Computed values

formula & space group & functional & remark & computed E_g [eV] & measured \\
\hline
Li3CaSiN3 & C2/m & HSE & - & 4.4 & - \\
RbAu2As & I41/amd & HSE & - & 1.3 & - \\
cubic intermetallic MnZn7 & No. 225 & r²SCAN & - & 0.0 & - \\
rhombohedral cesium thallium lutetium fluoride (CsTl2LuF6) & No. 146 & HSE & - & 5.5 & - \\
orthorhombic thallium magnesium bromide (TlMgBr3) & No. 62 & HSE & - & 4.1 & - \\
orthorhombic perovskite SmGaO3 & - & GGA-PBE & 4f levels left out & 3.5 & - \\
Ga2TeSe2 & I41md & GGA-PBE & - & 1.6 & - \\
monoclinic copper tin sulfide (Cu5Sn2S7) & No. 5 & GGA-PBE & - & 0.0 & Cu5Sn2S7 (C2): optical gap 1.45 eV (film, direct, p-type, 5.3e20 cm-3 holes, Tauc plot) \\
Na4Sr2O(PO4)2 & I4/m & r²SCAN & - & 4.0 & - \\
trigonal yttrium silver telluride (YAgTe2) & No. 164 & r²SCAN+rVV10 & - & 0.8 & - \\
Ni3Pt5Zn2 & Cmmm & r²SCAN & - & 0.0 & - \\
scheelite-type BaWO4 & I41/a & G0W0 with spin-orbit coupling & - & 7.2 & - \\